First-principles data

MnSn4 (#69)
functional: PBEsol
bulk modulus: 59 GPa

Ni2AuCu (#123)
functional: EAM (force field)
bulk modulus: 125 GPa